Simulation summary

compound	symmetry	case	method	remark	transition level above valence band (-1/-2) [eV]	transition level below conduction band (-1/-2) [eV]
tetragonal ordered Mg0.25Zn0.75Se	I-42m, #121	Mg monovacancy	r2SCAN with HSE06 band edges	further charges may be stable	1.30	1.38